Computed values

Task: estimate the r2SCAN ΔSCF on r2SCAN+rVV10 geometries result for an F atom (in C2F3O2; bonded to C; one of 2 alike) of reacted CF3COOH (split into C2F3O2 (on Al) and H (on O)) on bare (0001) surface of α-Al<sub>2</sub>O<sub>3</sub> (coverage 0.73 per nm²) (remark: its lab check passed, but had no case like this; other products may be lower).
Answer: F 1s core-electron binding energy (CEBE) from the adsorbate-free substrate's vacuum level on a scale anchored to one measured line 694.01 eV